Simulation summary

Task: estimate the PBE result for a neutral H interstitial in rutile-type IrO₂ (24-atom supercell, Ir-rich conditions) (remark: doubtful: it includes the strain energy of another functional's geometry).
Answer: E_form 0.29 eV

Task: estimate the RPBE result for a neutral Rh-on-Zn antisite in spinel ZnRh₂O₄ (56-atom simulation cell, with respect to the elemental phases) (remark: doubtful: it includes the strain energy of another functional's geometry).
Answer: E_form 3.25 eV